Computed values

Sc2Mg2Ti (I4/mmm)
functional: r2SCAN, with independent particles
Im(ñ) of the film at 193 nm: 1.80
film refractive index at 193 nm: 0.62
film thickness required to reach an optical density of 3 at 193 nm: 65 nm

orthorhombic Ga2VO4 (Imma)
functional: r2SCAN+U, with independent particles
Im(ñ) of the film at 193 nm: 0.38
film refractive index at 193 nm: 2.28

tavorite-type LiV(PO4)F
functional: r2SCAN+U with the gap of HSE06, with independent particles
Im(ñ) of the film at 193 nm: 0.16
film refractive index at 193 nm: 1.86

orthorhombic CaY4Hg2Te2 (Cmce)
functional: r2SCAN+rVV10, with independent particles
Im(ñ) of the film at 193 nm: 1.93
film refractive index at 193 nm: 1.57

orthorhombic Nb6Mo5Ru (Immm)
functional: r2SCAN, with independent particles
Im(ñ) of the film at 193 nm: 3.07
film refractive index at 193 nm: 0.95
film thickness required to reach an optical density of 3 at 193 nm: 36 nm

monoclinic Au4Tl2Si (C2/m)
functional: r2SCAN, with independent particles
Im(ñ) of the film at 193 nm: 1.61
film refractive index at 193 nm: 1.09

orthorhombic Y3NiGe2 (Pnma)
functional: r2SCAN+rVV10, with independent particles
Im(ñ) of the film at 193 nm: 2.15
film refractive index at 193 nm: 1.64

orthorhombic Tb2Mg3Co2 (Cmmm)
functional: r2SCAN, with independent particles
Im(ñ) of the film at 193 nm: 1.55
film refractive index at 193 nm: 0.73

orthorhombic Ca7Ge3N2 (Cmmm)
functional: r2SCAN, with independent particles
Im(ñ) of the film at 193 nm: 1.55
film refractive index at 193 nm: 0.94
film thickness required to reach an optical density of 3 at 193 nm: 73 nm

rhombohedral Hg3(AsO4)2 (R-3m)
functional: r2SCAN with the gap of HSE06, with independent particles
Im(ñ) of the film at 193 nm: 0.60
film refractive index at 193 nm: 1.99

hexagonal LiBC (P6_3/mmc)
functional: r2SCAN with the gap of HSE06, with independent particles
Im(ñ) of the film at 193 nm: 0.82
film refractive index at 193 nm: 1.72

orthorhombic Sc6FeCu5 (Immm)
functional: r2SCAN, with independent particles
Im(ñ) of the film at 193 nm: 2.19
film refractive index at 193 nm: 1.54
film thickness required to reach an optical density of 3 at 193 nm: 50 nm